DFT results

* Y4Ni2In5 (No. 10): r²SCAN ħω_p (intraband, unscreened) 3.92 eV, unscreened plasma energy (minimum over polarisation directions) 2.90 eV, ħω of the lowest plasmon 12.79 eV, plasmonic quality factor −ε_1/ε_2 at 633 nm 0.25, solar absorptance of an opaque sample 39 %, T_lum (film thickness 10 nm) 30 %
* Sc2ZrN2 (No. 166): r²SCAN volume per atom 14.5 Å^3/atom